r2SCAN+rVV10 gives GaIn2AsP2 [Cc, no. 9] an enthalpy of mixing ΔH_mix from the Cc end members Ga3AsP2 and In3AsP2 of 11.48 meV per atom.
AM05 predicts that Ga2InAsP2 [Cc, no. 9] (remark: doubtful: it includes the strain energy of another functional's geometry) has an enthalpy of mixing ΔH_mix from the Cc end members Ga3AsP2 and In3AsP2 of 15.18 meV per atom.